Calculated properties

Task: estimate the HSE06@PBE result for the (11-20) surface of Na2TaNbO6 (space group R-3) (11.1 Å film).
Answer: theoretical band gap 4.6 eV

Task: estimate the PET-OMat-S (machine-learned potential) result for Ti2ZrN3 (space group P-3m1, No. 164).
Answer: volume 10 Å³/atom

Q: What does DFT (PBEsol) give for a (10-10)-oriented surface of BiCu (space group P6_3/mmc, No. 194) (3.8 Å film)?
A: The density of states within about 0.2 eV of the Fermi level is 0.209 states/eV per atom.

Q: What does PBEsol+D3(BJ) give for the (11-20) surface of wurtzite GaP (space group P63mc) (9.7 Å film) (remark: doubtful: it includes the strain energy of another functional's geometry)?
A: The surface energy is 1.1 J/m2.
Experimentally, GaP (F-43m) has a surface energy of 1.5 J/m² (single crystal, (110) face, indentation bend fracture).

Task: estimate the revPBE result for a 2D slab of lead iodide.
Answer: mean in-plane Young's modulus of the sheet 12.74 N/m

Task: estimate the PBE+D3(BJ) result for Se at the I position in bismuth telluroiodide (space group P6_3mc, No. 186) (1 in 8) (remark: doubtful: the moment doesn't fit the electron count, so bands are partly filled on this k-mesh).
Answer: net spin moment of the cell 0.686 μB and largest spin moment on one atom 0.118 μB

Q: What does RPBE+D3 give for the (010) surface of MgZnO2 (space group C2/m) (7.5 Å film)?
A: The ionization energy is 4.6 eV.

Task: estimate the LAK result for N at the C position (site 5 of 5) in MoSi4C5 (space group P3m1, No. 156) (20% N).
Answer: density of states within about 0.4 eV of the Fermi level 0.297 states/eV per atom

Q: What does DFT (PBEsol) give for Sc8AlYN10 (space group Cmmm, No. 65)?
A: The density is 4.523 g/cm³, the mean distance to the nearest neighbour is 2.200 Å, the lattice constant a is 4.499 Å, the lattice constant b is 22.34 Å, the lattice constant c is 4.498 Å and the mean distance from Y to its 6 nearest neighbours is 2.271 Å.

Task: estimate the DFT-LDA result for a neutral vacancy on the Ge sublattice (site 2 of 4) in ordered Sn0.375Si0.125Ge0.5 (space group P3m1, No. 156) (32-atom cell).
Answer: density of states within about 0.4 eV of the Fermi level 0.215 states/eV per atom

Task: estimate the MACE-MPA-0 (machine-learned potential) result for a (10-10)-oriented surface of VGaC2 (space group P6_3mc, No. 186) (8.6 Å film).
Answer: surface energy 1.5 J/m2

Q: What does DFT (PBE) give for a (001)-oriented surface of face-centered cubic technetium (15.5 Å film)?
A: The work function is 4.5 eV.
In experiments on Tc (P63/mmc), the work function is 4.58 eV (polycrystal).